According to HSE06, a Si-on-O substitution in amorphous Al2HfO5 (remark: this method missed its lab check; a learned potential made the glass) has a trap level σ over sites (vertical transition +1 → +2, energies from Ev) of 0.31 eV, a trap level σ over sites (vertical transition +1 → 0, energies from Ev) of 0.15 eV, a trap level σ over sites (vertical transition 0 → +1, energies from Ev) of 0.41 eV, a trap level σ over sites (vertical transition -1 → 0, energies from Ev) of 0.87 eV and a trap level σ over sites (vertical transition -2 → -1, energies from Ev) of 0.42 eV.

According to HSE06, interstitial C in amorphous HfO2 (remark: this method missed its lab check; a learned potential made the glass; often inside a band) has a trap level σ over sites (vertical transition +2 → +3, energies from Ev) of 0.27 eV.